Computed values

At the rSCAN level, Ba₂Si₆Sr (space group R-3, #148) (remark: doubtful: it includes the strain energy of another functional's geometry) shows an energy of mixing from BaSi2 and SrSi2 in the P-3m1 structure of 5.638 meV/atom.